Computed values

We ran DFT (r2SCAN) on a Zn atom (neighbours O at 1.96, 1.98, 2.11 and 2.15 Å; nearest metal Ga at 3.11 Å; 2.25 Å from the defect) at an O vacancy (charge +1; the missing O was bonded to 1 In, 1 Ga and 1 Zn; nearest metals In at 1.9 Å, Zn at 2.3 Å, Ga at 2.6 Å, In at 3.0 Å and In at 3.2 Å) in amorphous In-Ga-Zn oxide (In:Ga:Zn = 2:3:1) (remark: a learned potential made the glass; this form is never the stable one in HSE06) and found that its site-projected s spin magnetisation (PAW sphere) is 0.002 electrons, its atomic p spin population (PAW sphere) is 0.002 electrons and its d spin density integrated over the atom's PAW sphere is 0.004 electrons.

When gaseous IrCp(CO)(NMe3)⁻ (doublet, in loosely held pieces, anion of: carbonyl(cyclopentadienyl)(trimethylamine)iridium) is calculated with ωB97X-D3(BJ), the ZPE is 5.779 eV.

When the gas-phase reaction Cu(OMe) → Cu + OMe is calculated with a collision-limit estimate on ωB97M(2)//PBE0-D3(BJ) (remark: not checked against measurements), the log10 of the upper-bound first-order rate constant (s⁻¹) in the high-pressure limit at 200 °C is -12.0, the log10 of the upper-bound first-order rate constant (s⁻¹) in the high-pressure limit at 300 °C is -7.2 and the log10 of the upper-bound first-order rate constant (s⁻¹) in the high-pressure limit at 400 °C is -3.8.

When the gas-phase dissociative ionization e⁻ + Rh(C5Me5)(CO)2 → Rh(C5Me5)(CO) + CO⁺ + 2 e⁻ is calculated with PBE0-D3(BJ)//ωB97X-D3(BJ) (remark: not checked against measurements; a ground state's spin is unsure), the thermochemical threshold at 0 K is 16.40 eV.